Fe2Co3PtNi2 [Cmmm] was studied in r2SCAN meta-GGA, where its a-axis length equals 7.331 Å, its unit-cell parameter b equals 7.368 Å, its cell length c equals 3.457 Å, its mass density equals 10.69 g cm⁻³, its nearest-neighbor distance averaged over all atoms equals 2.501 Å and its average nearest-neighbor distance around Fe (CN = 12) equals 2.548 Å. Within r²SCANh, a germanium-on-silicon substitution (Ge_Si) (site 1 of 5) in ordered Sn0.1Si0.9 [Cm] (1/27 substitution) (remark: doubtful: the k-points may have missed a band edge, or a crossing of bands) is found to have a calculated largest spacing between adjacent energy levels near the Fermi level of 0.845 eV and a calculated gap between the highest occupied and lowest unoccupied levels of 0.845 eV. A (110)-oriented surface of K5HBr4 [I4/mmm] (film 13.0 angstroms in thickness) was studied in r2SCAN meta-GGA, where its surface energy γ equals 0.11 J m-2. Within DFT (PBEsol), KPrTe2 [R-3m] (remark: doubtful) is found to have a density of electronic states g(E) within roughly 0.2 eV on either side of the Fermi level of 1.692 states/eV per atom. macedonite (lead titanium oxide) was studied in mBJ, where its median optical transition energy E_med equals 7.099 eV. Within rev-vdW-DF2, a neutral vacant tungsten site (Va_W) in MoWS2Te2 [P-6m2] (24-atom supercell, referenced to the pure elements) is found to have an E_f of 5.34 eV. Within PBEsol+D3, Sb4SiSe2S6 [R3m] (remark: doubtful) is found to have a conduction-band effective mass of 0.27 m_e. Within r2SCAN meta-GGA, a thin (001)-oriented layer of Sc3Se (ca. 8 Å thick, outermost scandium exchanged for aluminum) is found to have a vacuum work function of 4.03 eV. Within r2SCAN meta-GGA, Ga3Al5P4As4 [R3m] is found to have an a-axis length of 3.940 Å and a cell length c of 77.21 Å. Within optB88-vdW, a (010)-oriented surface of Ca2Cu2Ga [C2/c] (film 11.1 angstroms in thickness) is found to have a density of electronic states g(E) within roughly 0.2 eV on either side of the Fermi level of 0.614 states/eV per atom. Within N12-SX, a (100)-oriented surface of YScIn2N4 [I-4m2] (film 9.4 angstroms in thickness) is found to have an ionisation energy of 4.08 eV. Within HISS, a neutral hydrogen interstitial defect (H_i) in Sn3GeSi10 [Cm] (42-atom simulation cell) is found to have a density of electronic states g(E) within roughly 0.4 eV on either side of the Fermi level of 0.047 states/eV per atom.